First-principles data

1. Li2Ba7Pb2P12O40 [P-1, triclinic]: vdW-DF-cx formation energy -2.66 eV/atom
2. C4H5N3Se [P-1, triclinic], 4.5 GPa: r²SCAN+D3(BJ) lowest optical phonon at the zone centre (negative if imaginary) 57.85 cm⁻¹